Computed values

r2SCAN+rVV10 shifted to the HSE06 gap predicts that vacancy-ordered double perovskite cesium hexaiodotellurate(IV) has a direct-transition absorption coefficient α(589 nm) of 0.00 per μm and a maximum theoretical PV efficiency for a 0.5-micrometer-thick absorber (direct absorption only) of 15.9 %.
r2SCAN+rVV10 shifted to the HSE06 gap gives RbTaI₆ (F4̄3m) a direct-transition absorption coefficient α(589 nm) of 9.6 per μm and a maximum theoretical PV efficiency for a 0.5-micrometer-thick absorber (direct absorption only) of 25.7 %.
r2SCAN+rVV10 shifted to the HSE06 gap predicts that Fr2AgSbCl6 (Fm-3m) has a direct-transition absorption coefficient α(589 nm) of 0.00 per μm and a maximum theoretical PV efficiency for a 0.5-micrometer-thick absorber (direct absorption only) of 1.5 %.
r2SCAN shifted to the HSE06 gap+SOC predicts that Rb₂ZrAt₆ (Fm3̄m) has a direct-transition absorption coefficient α(589 nm) of 24 per μm and a maximum theoretical PV efficiency for a 0.5-micrometer-thick absorber (direct absorption only) of 30.3 %.
r2SCAN+rVV10 shifted to the HSE06 gap predicts that Cs₂TlInBr₆ (Fm3̄m) has a direct-transition absorption coefficient α(589 nm) of 0.00 per μm and a maximum theoretical PV efficiency for a 0.5-micrometer-thick absorber (direct absorption only) of 2.8 %.
r2SCAN shifted to the HSE06 gap+SOC gives Cs₂PbMgI₆ (Fm3̄m) a direct-transition absorption coefficient α(589 nm) of 0.00 per μm and a maximum theoretical PV efficiency for a 0.5-micrometer-thick absorber (direct absorption only) of 7.5 %.
r2SCAN+rVV10 shifted to the HSE06 gap gives Sr₂AuSb (Fm3̄m) a direct-transition absorption coefficient α(589 nm) of 43 per μm and a maximum theoretical PV efficiency for a 0.5-micrometer-thick absorber (direct absorption only) of 25.4 %.
r2SCAN+rVV10 shifted to the HSE06 gap gives half-Heusler LiCdSb a direct-transition absorption coefficient α(589 nm) of 15 per μm and a maximum theoretical PV efficiency for a 0.5-micrometer-thick absorber (direct absorption only) of 29.7 %.
r2SCAN shifted to the HSE06 gap+SOC predicts that Bi2MgS4 (Fd-3m) has a direct-transition absorption coefficient α(589 nm) of 0.00 per μm and a maximum theoretical PV efficiency for a 0.5-micrometer-thick absorber (direct absorption only) of 11.6 %.
r2SCAN shifted to the HSE06 gap predicts that Cd₃ZnS₄ (P4̄3m) has a direct-transition absorption coefficient α(589 nm) of 0.00 per μm and a maximum theoretical PV efficiency for a 0.5-micrometer-thick absorber (direct absorption only) of 15.1 %.
r2SCAN shifted to the HSE06 gap gives argyrodite Ag₇PS₆ a direct-transition absorption coefficient α(589 nm) of 2.3 per μm and a maximum theoretical PV efficiency for a 0.5-micrometer-thick absorber (direct absorption only) of 21.8 %.
r2SCAN shifted to the HSE06 gap gives K₄YNp₃O₁₂ (Im3̄m) a direct-transition absorption coefficient α(589 nm) of 0.00 per μm and a maximum theoretical PV efficiency for a 0.5-micrometer-thick absorber (direct absorption only) of 5.5 %.
r2SCAN+rVV10 shifted to the HSE06 gap predicts that spinel CdIn2Se4 (Fd-3m) has a direct-transition absorption coefficient α(589 nm) of 5.3 per μm and a maximum theoretical PV efficiency for a 0.5-micrometer-thick absorber (direct absorption only) of 22.2 %.
r2SCAN+rVV10 shifted to the HSE06 gap gives RbNa₃Pa₄S₁₂ (Im3̄) a direct-transition absorption coefficient α(589 nm) of 0.00 per μm and a maximum theoretical PV efficiency for a 0.5-micrometer-thick absorber (direct absorption only) of 8.3 %.
r2SCAN shifted to the HSE06 gap predicts that pyrochlore Cd₂Ru₂O₇ has a direct-transition absorption coefficient α(589 nm) of 23 per μm and a maximum theoretical PV efficiency for a 0.5-micrometer-thick absorber (direct absorption only) of 25.8 %.
r2SCAN shifted to the HSE06 gap gives LiScPdGe (F-43m) a direct-transition absorption coefficient α(589 nm) of 37 per μm and a maximum theoretical PV efficiency for a 0.5-micrometer-thick absorber (direct absorption only) of 16.4 %.
r2SCAN shifted to the HSE06 gap gives praseodymium ruthenate (Pr₂Ru₂O₇) (Fd3̄m) a direct-transition absorption coefficient α(589 nm) of 19 per μm and a maximum theoretical PV efficiency for a 0.5-micrometer-thick absorber (direct absorption only) of 24.7 %.
r2SCAN shifted to the HSE06 gap gives LiScC (F-43m) a direct-transition absorption coefficient α(589 nm) of 15 per μm and a maximum theoretical PV efficiency for a 0.5-micrometer-thick absorber (direct absorption only) of 28.7 %.
r2SCAN shifted to the HSE06 gap predicts that Zr₃PS₃ (I4₁32) has a direct-transition absorption coefficient α(589 nm) of 55 per μm and a maximum theoretical PV efficiency for a 0.5-micrometer-thick absorber (direct absorption only) of 2.4 %.
r2SCAN shifted to the HSE06 gap+SOC gives Ca3LaBi3 (P213) a direct-transition absorption coefficient α(589 nm) of 41 per μm and a maximum theoretical PV efficiency for a 0.5-micrometer-thick absorber (direct absorption only) of 17.1 %.
r2SCAN shifted to the HSE06 gap gives TlCeF6 (Fm-3m) a direct-transition absorption coefficient α(589 nm) of 87 per μm and a maximum theoretical PV efficiency for a 0.5-micrometer-thick absorber (direct absorption only) of 10.6 %.
r2SCAN shifted to the HSE06 gap gives LiZrIrPb (F-43m) a direct-transition absorption coefficient α(589 nm) of 0.00 per μm and a maximum theoretical PV efficiency for a 0.5-micrometer-thick absorber (direct absorption only) of 12.1 %.
r2SCAN shifted to the HSE06 gap+SOC predicts that Rb2PbUO6 (Fm-3m) has a direct-transition absorption coefficient α(589 nm) of 0.00 per μm and a maximum theoretical PV efficiency for a 0.5-micrometer-thick absorber (direct absorption only) of 9.9 %.
r2SCAN+U shifted to the HSE06 gap predicts that Ba₂NbWO₆ (Fm3̄m) has a direct-transition absorption coefficient α(589 nm) of 46 per μm and a maximum theoretical PV efficiency for a 0.5-micrometer-thick absorber (direct absorption only) of 2.3 %.
r2SCAN shifted to the HSE06 gap predicts that CrAl (Fd3̄m) has a direct-transition absorption coefficient α(589 nm) of 80 per μm and a maximum theoretical PV efficiency for a 0.5-micrometer-thick absorber (direct absorption only) of 0.2 %.
r2SCAN shifted to the HSE06 gap gives Eu₂OsH₆ (Fm3̄m) a direct-transition absorption coefficient α(589 nm) of 0.00 per μm and a maximum theoretical PV efficiency for a 0.5-micrometer-thick absorber (direct absorption only) of 18.6 %.
r2SCAN+rVV10 shifted to the HSE06 gap gives vacancy-ordered double perovskite cesium hexabromoplatinate(IV) a direct-transition absorption coefficient α(589 nm) of 0.00 per μm and a maximum theoretical PV efficiency for a 0.5-micrometer-thick absorber (direct absorption only) of 6.4 %.
r2SCAN shifted to the HSE06 gap gives ZnIr₂Se₄ (Fd3̄m) a direct-transition absorption coefficient α(589 nm) of 7.1 per μm and a maximum theoretical PV efficiency for a 0.5-micrometer-thick absorber (direct absorption only) of 24.5 %.
r2SCAN shifted to the HSE06 gap gives Rb₂InPuO₆ (Fm3̄m) a direct-transition absorption coefficient α(589 nm) of 0.00 per μm and a maximum theoretical PV efficiency for a 0.5-micrometer-thick absorber (direct absorption only) of 7.6 %.
r2SCAN shifted to the HSE06 gap gives LiVOsGe (F4̄3m) a direct-transition absorption coefficient α(589 nm) of 87 per μm and a maximum theoretical PV efficiency for a 0.5-micrometer-thick absorber (direct absorption only) of 14.3 %.
r2SCAN shifted to the HSE06 gap predicts that Hg₃TeO₆ (Ia3̄) has a direct-transition absorption coefficient α(589 nm) of 0.00 per μm and a maximum theoretical PV efficiency for a 0.5-micrometer-thick absorber (direct absorption only) of 1.8 %.
r2SCAN+U+rVV10 shifted to the HSE06 gap gives Fr2MnBr6 (Fm-3m) a direct-transition absorption coefficient α(589 nm) of 37 per μm and a maximum theoretical PV efficiency for a 0.5-micrometer-thick absorber (direct absorption only) of 23.6 %.